First-principles data

HSEsol gives Al4 Sn1 Te4 (space group No. 205) a magnetic moment of 0.00 μB/atom.
r2SCAN+rVV10 gives Al6 Ca5 (space group No. 65) a cell volume per atom of 25.8 Å³ per atom.
DFT-r2SCAN gives the As2 Fe1 Mn1(11-1) surface (space group No. 12) an E_vac − EF of 4.79 eV.
DFT-r2SCAN gives ordered LiTa0.25Nb0.75O3 (space group No. 146) a ΔEf of -2.83 eV atom⁻¹.